Calculated properties

At the r2SCAN meta-GGA level, TiPdTe4 (P-3m1) shows a ΔEf of -0.55 eV/atom.
According to r2SCAN meta-GGA, Mn2BiS (C2/m) has a volume of 20.7 Å3/atom.
According to WC, ordered LaIn0.5Al0.5 (Fm-3m) has a computed band gap Eg of 0.00 eV.
At the TASK level, CdPb2Zn2Se5 (R3m) (on the lattice of CdHg2Zn2Se5) shows a computed minimum vertical band gap of 2.137 eV.